Formula; Space group; Functional; Stiffness matrix element C11 [GPa]; Stiffness matrix element C12 [GPa]; Stiffness matrix element C13 [GPa]; Stiffness matrix element C22 [GPa]; Stiffness matrix element C23 [GPa]; Stiffness matrix element C33 [GPa]
SrZnOSe; Cmc21; r²SCAN; 111; 53.5; 22.9; 82.6; 34.3; 146